Computed values

| compound | space group | case | functional | remark | result |
|---|---|---|---|---|---|
| RbNa2CuO2 | I4/mmm | on the lattice of CsNa2CuO2 | optB88-vdW | - | theoretical band gap 1.6 eV |
| Cd4HgSeTe4 | I-4 | -1.2% uniaxial strain along [110] | DFT-PBEsol | - | volume 33 Å³ per atom |
| NiAgAl2 | R3m | - | PET-OMat-S (machine-learned potential) | - | bulk modulus 104 GPa |
| CaMg2P2O8 | P-3 | - | DFT-PBEsol | - | static dielectric constant 8 |
| YInBr6 | C2 | - | rVV10 | doubtful | hole mass (harmonic mean over directions) 1.450 m_e |
| WRuIr2 | Ama2 | - | SevenNet-l3i5 (machine-learned potential) | without LO-TO splitting | highest zone-center phonon 197 cm⁻¹ |
| CsKSb2O4 | C2 | - | DFT-r2SCAN | - | lattice constant a 7.875 Å; lattice constant b 9.973 Å; lattice constant c 5.555 Å; density 4.392 g/cm³; mean distance to the nearest neighbour 2.183 Å; β of the conventional cell 123.8 ° |
| Pb5Sb2OTe | P4/mmm | - | SevenNet-0 (machine-learned potential) | - | formation energy -0.2 eV per atom |
| KZnP | P63/mmc | on the lattice of RbZnP | DFT (LDA) | - | lowest optical phonon at the zone centre (negative if imaginary) 47.65 cm⁻¹ |
| In3Ga3Sb2P4 | Cm | +1.6% biaxial strain in the (001) plane, other dimensions held | DFT-HSE06 | - | theoretical band gap 0.6 eV |
| HfMo2N | Cmmm | on the lattice of HfTi2N | DFT-r2SCAN | - | mean distance to the nearest neighbour 2.155 Å; mean distance from the Mo site to its 2 nearest neighbours 2.107 Å |
| W2N (ditungsten nitride) | R-3m | at 8 GPa | DFT-PBEsol | - | volume 12 Å³ per atom |